{"compound": "amorphous InGaZnO4 (a-InGaZnO4)", "system": "O atom (neighbours Zn at 2.02 Å (which has 4 O), In at 2.13 Å (5 O), In at 2.14 Å (6 O), In at 2.27 Å (6 O)), non-defective cell, melt-quench realization 2, spectrum broadened by 1 eV, photon energies calibrated using the experimental ZnO peak", "method": "r2SCAN with a full core hole", "remark": "such values missed their lab check; a learned potential made the glass", "energy of the 5th of 5 peaks in the oxygen K-edge X-ray absorption spectrum [eV]": 546.0}